Relaxed structures from a DFT study of the reaction Ga-O-H* + Zr(NMe2)4 → Ga-O-Zr(NMe2)3* + HNMe2 (next cycle's ligand exchange; following O-H* + GaMe3 → O-GaMe2* + CH4 and then O-GaMe2* + H2O → O-GaMe(OH)* + CH4 and then O-GaMe(OH)* + H2O → O-Ga(OH)2* + CH4; the grafted Ga is bonded to one O and one OH of the surface) on α-cristobalite SiO2(101) with 4.9 single silanols per nm²

They can include metastable forms, forms that only their symmetry keeps from distorting, and reference structures, such as a clean host or a free molecule. Many lattices were held, and may come from another functional. Learned potentials proposed many of the starting structures, and made any amorphous part.

A slab (1 Ga, 17 H, 66 O and 32 Si atoms), relaxed in r2SCAN+rVV10 with the first 40 atoms held:
116
Lattice="12.8567 0 0 -2.0524 12.6918 0 0 0 27.5" pbc="T T F"
H 7.08 2.814 6
H 3.353 5.987 6
H -0.375 9.16 6
H 8.755 12.333 6
H 1.73 0.184 6.474
H 10.859 3.357 6.474
H 7.132 6.53 6.474
H 3.405 9.703 6.474
O 5.86 1.102 7.332
O 2.133 4.275 7.332
O 11.262 7.448 7.332
O 7.535 10.621 7.332
Si 6.589 2.542 7.355
Si 2.862 5.715 7.355
Si -0.866 8.888 7.355
Si 8.264 12.061 7.355
Si 2.254 0.294 7.843
O 9.266 0.518 7.774
Si 11.383 3.467 7.843
O 5.539 3.691 7.774
Si 7.656 6.64 7.843
O 1.812 6.864 7.774
Si 3.929 9.813 7.843
O 10.942 10.037 7.774
O 0 2.816 7.898
O 9.129 5.989 7.898
O 5.402 9.162 7.898
O 1.675 12.335 7.898
Si 5.232 0.017 8.345
O 2.383 1.84 8.29
Si 1.505 3.19 8.345
O 11.512 5.013 8.29
Si 10.634 6.363 8.345
O 7.785 8.186 8.29
Si 6.907 9.536 8.345
O 4.058 11.358 8.29
O 7.806 2.577 8.414
O 4.078 5.75 8.414
O 0.351 8.923 8.414
O 9.48 12.096 8.414
Si 9.108 1.72 8.854
O 10.408 2.677 8.867
Si 5.378 4.893 8.855
O 6.68 5.85 8.866
Si 1.65 8.064 8.852
O 2.953 9.021 8.866
Si 10.78 11.237 8.855
O -0.775 12.194 8.867
O 5.221 0.666 9.825
O 1.522 3.841 9.818
O 10.656 7.009 9.822
O 6.931 10.18 9.825
O 1.453 7.468 10.339
O 10.576 10.655 10.347
O 8.937 1.148 10.361
O 5.194 4.324 10.357
O 0.08 2.178 11.248
O 9.189 5.356 11.237
O 5.456 8.529 11.238
Si 4.538 0.445 11.271
Si 0.853 3.604 11.262
Si 9.979 6.771 11.262
Si 6.262 9.93 11.264
O 1.717 11.716 11.268
O 3.555 1.666 11.638
O -0.176 4.81 11.583
O 8.962 7.982 11.591
O 5.245 11.148 11.598
Si 9.422 1.375 11.893
Si 5.662 4.544 11.894
Si 1.927 7.699 11.871
Si 11.072 10.862 11.879
O 3.398 7.081 12.122
O -0.322 10.228 12.101
O 10.885 0.77 12.177
O 7.134 3.932 12.151
O 2.062 9.267 12.213
O -1.659 12.43 12.239
O 9.512 2.939 12.268
O 5.79 6.115 12.259
O 5.741 0.466 12.369
Si 12.447 1.129 12.393
O 2.01 3.656 12.385
Si 8.679 4.319 12.382
O 11.134 6.791 12.395
Si 4.937 7.479 12.37
O 7.411 9.959 12.402
Si 1.218 10.64 12.394
Si -0.396 5.927 12.738
Si 8.741 9.096 12.749
Si 5.018 12.318 12.678
O 8.354 0.58 12.833
Si 3.322 2.794 12.796
O 4.611 3.778 12.849
O 0.874 6.926 12.831
O 10.008 10.096 12.834
O 8.917 5.004 13.843
O 5.138 8.175 13.834
O 1.455 11.25 13.847
O -0.144 1.792 13.854
O 4.625 11.594 14.134
H 0.776 1.772 14.166
O 2.94 2.15 14.218
H 9.827 4.962 14.173
O -0.748 5.204 14.156
H 6.028 8.106 14.207
O 8.393 8.372 14.164
H -0.319 4.362 14.348
H 8.776 7.502 14.328
H 5.06 10.765 14.391
H 3.589 1.601 14.735
Ga 2.753 11.569 15.047
O 4.633 0.609 15.521
H 2.923 9.459 16.029
O 3.275 10.333 16.225
H 5.093 0.872 16.322

A slab (1 Ga, 17 H, 66 O and 32 Si atoms), relaxed in r2SCAN+rVV10 with the first 40 atoms held:
116
Lattice="12.8567 0 0 -2.0524 12.6918 0 0 0 27.5" pbc="T T F"
H 7.08 2.814 6
H 3.353 5.987 6
H -0.375 9.16 6
H 8.755 12.333 6
H 1.73 0.184 6.474
H 10.859 3.357 6.474
H 7.132 6.53 6.474
H 3.405 9.703 6.474
O 5.86 1.102 7.332
O 2.133 4.275 7.332
O 11.262 7.448 7.332
O 7.535 10.621 7.332
Si 6.589 2.542 7.355
Si 2.862 5.715 7.355
Si -0.866 8.888 7.355
Si 8.264 12.061 7.355
Si 2.254 0.294 7.843
O 9.266 0.518 7.774
Si 11.383 3.467 7.843
O 5.539 3.691 7.774
Si 7.656 6.64 7.843
O 1.812 6.864 7.774
Si 3.929 9.813 7.843
O 10.942 10.037 7.774
O 0 2.816 7.898
O 9.129 5.989 7.898
O 5.402 9.162 7.898
O 1.675 12.335 7.898
Si 5.232 0.017 8.345
O 2.383 1.84 8.29
Si 1.505 3.19 8.345
O 11.512 5.013 8.29
Si 10.634 6.363 8.345
O 7.785 8.186 8.29
Si 6.907 9.536 8.345
O 4.058 11.358 8.29
O 7.806 2.577 8.414
O 4.078 5.75 8.414
O 0.351 8.923 8.414
O 9.48 12.096 8.414
Si 9.108 1.72 8.854
O 10.408 2.677 8.868
Si 5.378 4.893 8.855
O 6.681 5.85 8.866
Si 1.65 8.064 8.852
O 2.953 9.02 8.866
Si 10.78 11.237 8.855
O -0.775 12.195 8.866
O 5.221 0.662 9.827
O 1.523 3.84 9.818
O 10.657 7.009 9.822
O 6.936 10.18 9.824
O 1.449 7.471 10.34
O 10.582 10.656 10.349
O 8.934 1.148 10.361
O 5.194 4.33 10.359
O 0.082 2.17 11.243
O 9.197 5.345 11.233
O 5.461 8.519 11.225
Si 4.539 0.438 11.273
Si 0.854 3.597 11.26
Si 9.982 6.764 11.261
Si 6.265 9.922 11.261
O 1.718 11.709 11.271
O 3.557 1.659 11.642
O -0.179 4.8 11.582
O 8.959 7.97 11.592
O 5.245 11.137 11.594
Si 9.417 1.37 11.894
Si 5.66 4.546 11.897
Si 1.926 7.697 11.872
Si 11.073 10.859 11.883
O 3.399 7.08 12.114
O -0.321 10.23 12.115
O 10.882 0.769 12.174
O 7.133 3.936 12.151
O 2.059 9.262 12.225
O -1.664 12.427 12.249
O 9.505 2.933 12.277
O 5.787 6.115 12.274
O 5.744 0.455 12.371
Si 12.444 1.127 12.391
O 2.009 3.648 12.385
Si 8.679 4.317 12.382
O 11.137 6.787 12.393
Si 4.936 7.482 12.367
O 7.411 9.949 12.401
Si 1.221 10.639 12.404
Si -0.396 5.919 12.736
Si 8.741 9.086 12.749
Si 5.018 12.304 12.676
O 8.353 0.567 12.833
Si 3.322 2.789 12.796
O 4.61 3.774 12.848
O 0.877 6.915 12.829
O 10.008 10.086 12.832
O -0.148 1.801 13.849
O 8.919 5.011 13.839
O 5.136 8.201 13.82
O 1.468 11.254 13.854
O 4.63 11.565 14.128
H 0.771 1.775 14.163
O 2.942 2.148 14.221
H 9.831 4.969 14.166
O -0.746 5.195 14.154
H 6.018 8.116 14.21
O 8.399 8.36 14.166
H -0.34 4.337 14.327
H 8.756 7.475 14.309
H 5.032 10.708 14.345
H 3.6 1.605 14.733
Ga 2.773 11.582 15.048
O 4.683 0.635 15.492
H 2.817 9.513 16.124
O 3.271 10.353 16.243
H 5.104 0.887 16.318

A slab (6 C, 1 Ga, 34 H, 3 N, 66 O, 32 Si and 1 Zr atoms), relaxed in r2SCAN+rVV10 with the first 40 atoms held:
143
Lattice="12.8567 0 0 -2.0524 12.6918 0 0 0 27.5" pbc="T T F"
H 7.08 2.814 6
H 3.353 5.987 6
H -0.375 9.16 6
H 8.755 12.333 6
H 1.73 0.184 6.474
H 10.859 3.357 6.474
H 7.132 6.53 6.474
H 3.405 9.703 6.474
O 5.86 1.102 7.332
O 2.133 4.275 7.332
O 11.262 7.448 7.332
O 7.535 10.621 7.332
Si 6.589 2.542 7.355
Si 2.862 5.715 7.355
Si -0.866 8.888 7.355
Si 8.264 12.061 7.355
Si 2.254 0.294 7.843
O 9.266 0.518 7.774
Si 11.383 3.467 7.843
O 5.539 3.691 7.774
Si 7.656 6.64 7.843
O 1.812 6.864 7.774
Si 3.929 9.813 7.843
O 10.942 10.037 7.774
O 0 2.816 7.898
O 9.129 5.989 7.898
O 5.402 9.162 7.898
O 1.675 12.335 7.898
Si 5.232 0.017 8.345
O 2.383 1.84 8.29
Si 1.505 3.19 8.345
O 11.512 5.013 8.29
Si 10.634 6.363 8.345
O 7.785 8.186 8.29
Si 6.907 9.536 8.345
O 4.058 11.358 8.29
O 7.806 2.577 8.414
O 4.078 5.75 8.414
O 0.351 8.923 8.414
O 9.48 12.096 8.414
Si 1.645 8.065 8.844
Si 9.105 1.716 8.864
O 10.408 2.674 8.866
Si 5.377 4.895 8.857
O 6.683 5.847 8.866
O 2.956 9.01 8.869
Si 10.781 11.24 8.853
O -0.774 12.196 8.865
O 5.225 0.673 9.818
O 1.56 3.83 9.82
O 10.662 6.988 9.833
O 6.967 10.155 9.832
O 1.381 7.468 10.322
O 8.922 1.155 10.373
O 5.172 4.375 10.376
O 10.594 10.67 10.352
O 0.097 2.133 11.199
Si 0.88 3.55 11.246
O 9.222 5.303 11.246
O 5.475 8.519 11.243
Si 4.599 0.408 11.283
Si 10.001 6.725 11.276
Si 6.305 9.92 11.278
O 1.793 11.665 11.256
O -0.162 4.75 11.552
O 8.987 7.927 11.628
O 5.301 11.136 11.588
O 3.582 1.605 11.67
Si 1.905 7.659 11.834
Si 9.385 1.333 11.921
Si 5.632 4.563 11.917
Si -1.754 10.866 11.879
O 3.375 7.001 11.979
O 7.107 3.952 12.136
O -0.285 10.242 12.09
O 10.881 0.768 12.152
O 2.065 9.207 12.24
O 9.463 2.9 12.328
Si 4.876 7.487 12.33
O -1.652 12.43 12.279
O 5.807 0.446 12.353
Si 12.436 1.122 12.365
O 2.01 3.582 12.399
Si 8.655 4.293 12.388
O 5.738 6.121 12.374
O 11.164 6.717 12.407
O 7.447 9.874 12.422
Si 1.265 10.621 12.397
Si -0.368 5.847 12.719
Si 3.336 2.736 12.811
O 0.896 6.859 12.829
Si 8.804 9.059 12.782
O 10.047 10.09 12.828
Si 5.025 12.215 12.776
O 8.371 0.51 12.876
O 4.594 3.767 12.865
O -0.166 1.856 13.807
O 8.836 5.009 13.849
O 4.912 8.176 13.816
O 1.511 11.222 13.847
H 4.924 9.145 13.898
H 0.745 1.796 14.14
H -0.439 4.122 14.139
O -0.627 5.073 14.135
O 4.644 11.425 14.121
H 9.744 5.051 14.177
H 8.433 7.431 14.246
O 8.698 8.358 14.24
O 2.987 2.124 14.259
H -1.074 8.488 14.526
H 3.635 1.523 14.734
Ga 2.967 11.558 14.911
H 1.749 5.85 15.024
H 3.616 7.362 14.976
H -0.311 10.017 15.006
H 3.3 4.978 15.139
C -0.774 9.104 15.385
O 4.688 0.564 15.526
C 2.633 5.687 15.641
H 5.489 1.026 15.791
N 3.319 6.976 15.882
H 11.163 9.369 15.925
H 5.232 6.076 16.111
H -0.788 6.505 16.052
N 0.154 8.391 16.245
O 2.941 10.235 16.186
H 2.329 5.255 16.597
C 4.577 6.779 16.636
H 5.099 7.733 16.732
C -0.43 7.193 16.827
Zr 2.067 8.682 16.816
H 0.315 6.637 17.42
H 11.589 7.431 17.499
H 4.345 6.389 17.629
H 4.225 9.41 18.624
N 2.367 8.426 18.829
H 0.558 7.543 19.443
C 3.598 8.954 19.397
C 1.507 7.883 19.861
H 4.186 8.161 19.886
H 3.394 9.726 20.154
H 1.98 7.033 20.376
H 1.28 8.641 20.627

A slab (6 C, 1 Ga, 34 H, 3 N, 66 O, 32 Si and 1 Zr atoms), relaxed in r2SCAN+rVV10 with the first 40 atoms held:
143
Lattice="12.8567 0 0 -2.0524 12.6918 0 0 0 27.5" pbc="T T F"
H 7.08 2.814 6
H 3.353 5.987 6
H -0.375 9.16 6
H 8.755 12.333 6
H 1.73 0.184 6.474
H 10.859 3.357 6.474
H 7.132 6.53 6.474
H 3.405 9.703 6.474
O 5.86 1.102 7.332
O 2.133 4.275 7.332
O 11.262 7.448 7.332
O 7.535 10.621 7.332
Si 6.589 2.542 7.355
Si 2.862 5.715 7.355
Si -0.866 8.888 7.355
Si 8.264 12.061 7.355
Si 2.254 0.294 7.843
O 9.266 0.518 7.774
Si 11.383 3.467 7.843
O 5.539 3.691 7.774
Si 7.656 6.64 7.843
O 1.812 6.864 7.774
Si 3.929 9.813 7.843
O 10.942 10.037 7.774
O 0 2.816 7.898
O 9.129 5.989 7.898
O 5.402 9.162 7.898
O 1.675 12.335 7.898
Si 5.232 0.017 8.345
O 2.383 1.84 8.29
Si 1.505 3.19 8.345
O 11.512 5.013 8.29
Si 10.634 6.363 8.345
O 7.785 8.186 8.29
Si 6.907 9.536 8.345
O 4.058 11.358 8.29
O 7.806 2.577 8.414
O 4.078 5.75 8.414
O 0.351 8.923 8.414
O 9.48 12.096 8.414
Si 1.645 8.065 8.844
Si 9.105 1.717 8.863
O 10.408 2.674 8.866
Si 5.377 4.895 8.856
O 6.683 5.847 8.866
O 2.956 9.01 8.869
Si 10.781 11.24 8.853
O -0.774 12.196 8.864
O 5.227 0.674 9.817
O 1.56 3.831 9.82
O 10.665 6.991 9.831
O 6.967 10.155 9.831
O 1.381 7.468 10.322
O 8.921 1.156 10.373
O 5.172 4.376 10.375
O 10.593 10.67 10.351
O 0.097 2.136 11.199
Si 0.881 3.552 11.248
O 9.226 5.305 11.243
O 5.475 8.521 11.246
O 1.792 11.666 11.25
Si 4.599 0.408 11.281
Si 10.004 6.728 11.274
Si 6.307 9.921 11.279
O -0.16 4.752 11.556
O 8.989 7.929 11.625
O 5.305 11.139 11.589
O 3.582 1.605 11.67
Si 1.905 7.662 11.834
Si 9.386 1.336 11.92
Si 5.634 4.564 11.916
Si -1.755 10.868 11.878
O 3.376 7.003 11.978
O 7.11 3.956 12.134
O -0.286 10.244 12.088
O 10.88 0.769 12.15
O 2.065 9.21 12.239
O 9.466 2.903 12.326
Si 4.877 7.487 12.331
O -1.653 12.432 12.277
O 5.805 0.446 12.354
Si 12.435 1.123 12.365
O 2.013 3.584 12.398
Si 8.659 4.297 12.386
O 5.738 6.121 12.375
O 11.167 6.721 12.406
O 7.449 9.876 12.422
Si 1.264 10.625 12.393
Si -0.366 5.851 12.721
Si 3.338 2.736 12.811
O 0.898 6.862 12.832
Si 8.805 9.059 12.781
O 10.048 10.091 12.829
Si 5.027 12.219 12.776
O 8.37 0.517 12.877
O 4.598 3.765 12.864
O -0.168 1.858 13.807
O 8.841 5.015 13.845
O 4.911 8.175 13.817
O 1.509 11.231 13.841
H 4.922 9.144 13.9
H 0.742 1.8 14.141
H -0.439 4.13 14.145
O -0.629 5.081 14.139
O 4.648 11.432 14.123
H 9.75 5.052 14.173
H 8.454 7.42 14.236
O 8.695 8.354 14.237
O 2.989 2.127 14.26
H -1.092 8.369 14.547
H 3.636 1.527 14.737
H -0.345 9.927 14.949
Ga 2.967 11.569 14.902
H 1.778 5.829 15.039
H 3.638 7.356 14.983
H 3.342 4.978 15.129
C -0.786 9.023 15.374
O 4.691 0.57 15.534
C 2.67 5.673 15.646
H 5.498 1.03 15.781
N 3.341 6.97 15.89
H 11.159 9.298 15.921
H 5.267 6.097 16.121
H -0.715 6.441 16.138
N 0.17 8.362 16.244
O 2.939 10.234 16.16
H 2.384 5.228 16.601
C 4.601 6.79 16.646
H 5.109 7.751 16.742
Zr 2.083 8.682 16.804
C -0.373 7.174 16.88
H 0.397 6.668 17.488
H 4.373 6.398 17.639
H 11.647 7.412 17.554
H 4.138 9.687 18.481
N 2.425 8.496 18.814
C 3.605 9.199 19.303
H 0.774 7.413 19.54
H 4.304 8.512 19.804
C 1.677 7.907 19.904
H 3.334 9.983 20.026
H 2.277 7.162 20.449
H 1.368 8.671 20.634

A slab (6 C, 1 Ga, 34 H, 3 N, 66 O, 32 Si and 1 Zr atoms), relaxed in r2SCAN+rVV10 with the first 40 atoms held:
143
Lattice="12.8567 0 0 -2.0524 12.6918 0 0 0 27.5" pbc="T T F"
H 7.08 2.814 6
H 3.353 5.987 6
H -0.375 9.16 6
H 8.755 12.333 6
H 1.73 0.184 6.474
H 10.859 3.357 6.474
H 7.132 6.53 6.474
H 3.405 9.703 6.474
O 5.86 1.102 7.332
O 2.133 4.275 7.332
O 11.262 7.448 7.332
O 7.535 10.621 7.332
Si 6.589 2.542 7.355
Si 2.862 5.715 7.355
Si -0.866 8.888 7.355
Si 8.264 12.061 7.355
Si 2.254 0.294 7.843
O 9.266 0.518 7.774
Si 11.383 3.467 7.843
O 5.539 3.691 7.774
Si 7.656 6.64 7.843
O 1.812 6.864 7.774
Si 3.929 9.813 7.843
O 10.942 10.037 7.774
O 0 2.816 7.898
O 9.129 5.989 7.898
O 5.402 9.162 7.898
O 1.675 12.335 7.898
Si 5.232 0.017 8.345
O 2.383 1.84 8.29
Si 1.505 3.19 8.345
O 11.512 5.013 8.29
Si 10.634 6.363 8.345
O 7.785 8.186 8.29
Si 6.907 9.536 8.345
O 4.058 11.358 8.29
O 7.806 2.577 8.414
O 4.078 5.75 8.414
O 0.351 8.923 8.414
O 9.48 12.096 8.414
Si 1.645 8.065 8.844
Si 9.105 1.717 8.863
O 10.408 2.674 8.866
Si 5.377 4.895 8.856
O 6.682 5.847 8.866
O 2.956 9.01 8.869
Si 10.781 11.24 8.853
O -0.774 12.195 8.865
O 5.226 0.674 9.817
O 1.56 3.831 9.82
O 10.664 6.99 9.832
O 6.967 10.154 9.832
O 1.382 7.468 10.323
O 8.921 1.157 10.373
O 5.172 4.373 10.375
O 10.593 10.67 10.352
O 0.097 2.135 11.199
Si 0.881 3.551 11.247
O 9.224 5.306 11.245
O 5.473 8.522 11.248
O 1.79 11.665 11.247
Si 4.598 0.407 11.281
Si 10.003 6.727 11.275
Si 6.306 9.921 11.279
O -0.16 4.752 11.555
O 8.99 7.93 11.627
O 5.305 11.14 11.589
O 3.581 1.604 11.67
Si 1.905 7.662 11.835
Si 9.386 1.337 11.92
Si 5.634 4.562 11.915
Si -1.756 10.868 11.879
O 3.375 7.003 11.98
O 7.109 3.953 12.134
O -0.288 10.243 12.09
O 10.88 0.768 12.15
O 2.064 9.21 12.239
O 9.467 2.903 12.327
Si 4.877 7.485 12.332
O -1.653 12.432 12.278
O 5.803 0.444 12.353
Si 12.435 1.123 12.364
O 2.012 3.582 12.399
Si 8.658 4.295 12.387
O 5.738 6.12 12.371
O 11.166 6.719 12.407
O 7.448 9.875 12.423
Si 1.263 10.625 12.392
Si -0.366 5.849 12.721
Si 3.338 2.735 12.811
O 0.897 6.862 12.832
Si 8.805 9.059 12.782
O 10.047 10.092 12.83
Si 5.027 12.219 12.776
O 8.369 0.518 12.876
O 4.597 3.764 12.863
O -0.169 1.859 13.806
O 8.838 5.013 13.847
O 4.915 8.169 13.82
O 1.508 11.235 13.838
H 4.923 9.137 13.906
H 0.741 1.799 14.141
H -0.441 4.125 14.141
O -0.627 5.077 14.138
O 4.649 11.434 14.123
H 9.746 5.052 14.175
H 8.449 7.422 14.238
O 8.695 8.355 14.239
O 2.99 2.127 14.261
H -1.096 8.366 14.546
H 3.635 1.526 14.737
Ga 2.967 11.567 14.899
H 1.784 5.812 15.033
H 3.645 7.34 14.983
H -0.351 9.924 14.953
H 3.348 4.963 15.133
C -0.79 9.018 15.375
O 4.686 0.562 15.541
C 2.674 5.659 15.644
H 5.487 1.015 15.818
N 3.343 6.956 15.888
H 11.154 9.289 15.923
H 5.268 6.083 16.134
H -0.718 6.434 16.137
O 2.942 10.222 16.148
N 0.167 8.356 16.243
H 2.382 5.216 16.6
C 4.598 6.777 16.652
H 5.105 7.739 16.751
Zr 2.083 8.673 16.796
C -0.375 7.167 16.879
H 0.396 6.661 17.486
H 4.364 6.387 17.645
H 11.646 7.406 17.553
H 4.156 9.659 18.465
N 2.432 8.486 18.805
C 3.623 9.173 19.289
H 0.767 7.43 19.54
H 4.318 8.475 19.78
C 1.684 7.904 19.898
H 3.367 9.955 20.018
H 2.274 7.143 20.431
H 1.397 8.668 20.637

A slab (6 C, 1 Ga, 34 H, 3 N, 66 O, 32 Si and 1 Zr atoms), relaxed in r2SCAN+rVV10 with the first 40 atoms held:
143
Lattice="12.8567 0 0 -2.0524 12.6918 0 0 0 27.5" pbc="T T F"
H 7.08 2.814 6
H 3.353 5.987 6
H -0.375 9.16 6
H 8.755 12.333 6
H 1.73 0.184 6.474
H 10.859 3.357 6.474
H 7.132 6.53 6.474
H 3.405 9.703 6.474
O 5.86 1.102 7.332
O 2.133 4.275 7.332
O 11.262 7.448 7.332
O 7.535 10.621 7.332
Si 6.589 2.542 7.355
Si 2.862 5.715 7.355
Si -0.866 8.888 7.355
Si 8.264 12.061 7.355
Si 2.254 0.294 7.843
O 9.266 0.518 7.774
Si 11.383 3.467 7.843
O 5.539 3.691 7.774
Si 7.656 6.64 7.843
O 1.812 6.864 7.774
Si 3.929 9.813 7.843
O 10.942 10.037 7.774
O 0 2.816 7.898
O 9.129 5.989 7.898
O 5.402 9.162 7.898
O 1.675 12.335 7.898
Si 5.232 0.017 8.345
O 2.383 1.84 8.29
Si 1.505 3.19 8.345
O 11.512 5.013 8.29
Si 10.634 6.363 8.345
O 7.785 8.186 8.29
Si 6.907 9.536 8.345
O 4.058 11.358 8.29
O 7.806 2.577 8.414
O 4.078 5.75 8.414
O 0.351 8.923 8.414
O 9.48 12.096 8.414
Si 1.645 8.065 8.844
Si 9.105 1.717 8.863
O 10.408 2.674 8.866
Si 5.377 4.895 8.857
O 6.683 5.847 8.866
O 2.956 9.01 8.87
Si 10.781 11.24 8.853
O -0.774 12.195 8.865
O 5.226 0.675 9.817
O 1.56 3.829 9.821
O 10.664 6.99 9.832
O 6.968 10.155 9.831
O 1.382 7.469 10.323
O 8.921 1.156 10.373
O 5.173 4.375 10.375
O 10.591 10.67 10.351
O 0.095 2.136 11.201
Si 0.88 3.551 11.249
O 9.223 5.307 11.244
O 5.472 8.525 11.247
O 1.789 11.667 11.25
Si 4.597 0.409 11.28
Si 10.003 6.729 11.274
Si 6.306 9.924 11.278
O -0.16 4.752 11.556
O 8.988 7.93 11.626
O 5.306 11.144 11.585
O 3.582 1.607 11.669
Si 1.905 7.663 11.835
Si 9.385 1.337 11.92
Si 5.634 4.565 11.916
Si -1.757 10.868 11.879
O 3.375 7.005 11.98
O 7.108 3.956 12.138
O -0.288 10.243 12.089
O 10.878 0.768 12.152
O 2.064 9.211 12.239
O 9.466 2.904 12.325
Si 4.876 7.489 12.332
O -1.654 12.431 12.278
O 5.803 0.446 12.354
Si 12.433 1.123 12.366
O 2.01 3.581 12.401
Si 8.658 4.297 12.387
O 5.737 6.123 12.372
O 11.165 6.72 12.406
O 7.448 9.876 12.422
Si 1.261 10.625 12.392
Si -0.366 5.851 12.721
Si 3.338 2.736 12.812
O 0.897 6.864 12.832
Si 8.804 9.06 12.782
O 10.047 10.091 12.831
Si 5.026 12.22 12.775
O 8.367 0.52 12.877
O 4.596 3.768 12.864
O -0.171 1.857 13.809
O 8.841 5.013 13.847
O 4.913 8.175 13.819
O 1.504 11.232 13.841
H 4.918 9.143 13.905
H 0.739 1.797 14.142
H -0.442 4.129 14.143
O -0.627 5.081 14.14
O 4.646 11.43 14.12
H 9.75 5.057 14.172
H 8.444 7.422 14.236
O 8.694 8.353 14.237
O 2.994 2.125 14.26
H -1.09 8.334 14.561
H 3.64 1.523 14.735
H -0.339 9.895 14.948
Ga 2.964 11.563 14.899
H 1.792 5.808 15.037
H 3.648 7.337 14.982
H 3.356 4.957 15.139
C -0.779 8.994 15.382
O 4.693 0.56 15.541
C 2.682 5.655 15.648
H 5.502 1.017 15.789
N 3.352 6.952 15.889
H 11.168 9.275 15.931
H 5.281 6.085 16.121
O 2.942 10.218 16.148
H -0.704 6.417 16.162
N 0.179 8.339 16.254
H 2.39 5.215 16.605
C 4.612 6.775 16.646
H 5.117 7.738 16.745
Zr 2.094 8.667 16.803
C -0.361 7.154 16.899
H 0.412 6.653 17.507
H 4.385 6.381 17.638
H -1.195 7.396 17.573
H 4.149 9.702 18.467
N 2.459 8.482 18.81
C 3.634 9.197 19.291
H 0.834 7.365 19.548
H 4.35 8.516 19.776
C 1.736 7.869 19.904
H 3.36 9.969 20.026
H 2.357 7.125 20.428
H 1.429 8.617 20.65

A slab (6 C, 1 Ga, 34 H, 3 N, 66 O, 32 Si and 1 Zr atoms), relaxed in r2SCAN+rVV10 with the first 40 atoms held:
143
Lattice="12.8567 0 0 -2.0524 12.6918 0 0 0 27.5" pbc="T T F"
H 7.08 2.814 6
H 3.353 5.987 6
H -0.375 9.16 6
H 8.755 12.333 6
H 1.73 0.184 6.474
H 10.859 3.357 6.474
H 7.132 6.53 6.474
H 3.405 9.703 6.474
O 5.86 1.102 7.332
O 2.133 4.275 7.332
O 11.262 7.448 7.332
O 7.535 10.621 7.332
Si 6.589 2.542 7.355
Si 2.862 5.715 7.355
Si -0.866 8.888 7.355
Si 8.264 12.061 7.355
Si 2.254 0.294 7.843
O 9.266 0.518 7.774
Si 11.383 3.467 7.843
O 5.539 3.691 7.774
Si 7.656 6.64 7.843
O 1.812 6.864 7.774
Si 3.929 9.813 7.843
O 10.942 10.037 7.774
O 0 2.816 7.898
O 9.129 5.989 7.898
O 5.402 9.162 7.898
O 1.675 12.335 7.898
Si 5.232 0.017 8.345
O 2.383 1.84 8.29
Si 1.505 3.19 8.345
O 11.512 5.013 8.29
Si 10.634 6.363 8.345
O 7.785 8.186 8.29
Si 6.907 9.536 8.345
O 4.058 11.358 8.29
O 7.806 2.577 8.414
O 4.078 5.75 8.414
O 0.351 8.923 8.414
O 9.48 12.096 8.414
Si 9.11 1.722 8.85
Si 10.771 11.237 8.849
O 10.41 2.68 8.865
Si 5.377 4.891 8.851
O 6.679 5.848 8.866
Si 1.651 8.067 8.859
O 2.957 9.019 8.866
O -0.773 12.183 8.87
O 1.561 3.838 9.814
O 10.686 7.014 9.818
O 6.914 10.154 9.839
O 5.236 0.617 9.851
O 5.189 4.295 10.341
O 10.47 10.669 10.33
O 8.953 1.159 10.354
O 1.461 7.52 10.371
O 0.175 2.086 11.198
Si 0.902 3.534 11.245
O 9.19 5.333 11.166
Si 10.002 6.732 11.242
Si 4.618 0.373 11.327
O 5.47 8.532 11.324
Si 6.287 9.93 11.307
O 1.795 11.64 11.336
O -0.175 4.697 11.562
O 8.99 7.932 11.598
O 3.611 1.585 11.694
O 5.308 11.155 11.677
Si 11.043 10.815 11.833
Si 9.453 1.396 11.877
Si 5.676 4.516 11.869
Si 1.912 7.688 11.92
O -0.352 10.148 11.868
O 10.921 0.78 12.137
O 7.154 3.908 12.11
O 9.573 2.966 12.247
O 5.788 6.086 12.22
O 3.392 7.089 12.158
Si 8.693 4.314 12.329
O -1.656 12.363 12.27
O 5.798 0.391 12.438
Si 12.485 1.085 12.36
O 2.048 3.596 12.376
O 11.151 6.686 12.382
Si 4.94 7.448 12.411
O 1.965 9.227 12.41
O 7.471 9.917 12.411
Si 1.11 10.611 12.397
Si -0.382 5.813 12.713
O 8.396 0.656 12.836
Si 3.366 2.751 12.803
O 4.646 3.746 12.845
O 0.881 6.814 12.823
Si 8.777 9.038 12.762
Si 5.118 12.296 12.814
O 10.057 10.026 12.853
O -0.103 1.8 13.807
O 8.916 5.047 13.779
O 0.957 11.294 13.835
O 5.127 8.01 13.926
H 0.821 1.785 14.11
H 9.821 4.981 14.119
O -0.705 5.051 14.126
H -0.434 4.122 14.172
H 8.66 7.33 14.188
H 6.029 8.224 14.196
O 8.482 8.281 14.176
O 2.997 2.161 14.258
O 5.042 11.721 14.318
H -0.494 9.073 14.424
H 4.481 10.953 14.576
H 3.692 1.628 14.737
H -1.114 7.441 14.734
H 5.633 0.642 15.151
C -0.762 8.362 15.208
O 3.167 10.132 15.336
Ga 2.031 11.615 15.257
O 4.726 0.605 15.482
H 11.238 8.771 15.766
N 0.359 8.104 16.087
H -0.757 10.847 16.058
H -0.176 6.104 16.5
Zr 2.122 9.014 16.528
N 1.152 11.039 16.936
C 0.061 7.035 17.03
C -0.307 11.189 16.989
H -0.578 12.243 17.131
H 4.801 9.484 17.397
H 0.929 6.821 17.67
H -0.789 7.284 17.685
H -0.737 10.614 17.82
H 2.866 11.624 18.038
H 3.578 0.084 18.108
C 1.777 11.708 18.091
N 3.11 8.552 18.257
C 4.491 9.013 18.336
H 5.179 8.179 18.535
H 1.439 11.251 19.029
H 4.62 9.751 19.143
H 1.647 7.634 19.466
C 2.702 7.92 19.494
H 3.295 7.018 19.705
H 2.836 8.604 20.345
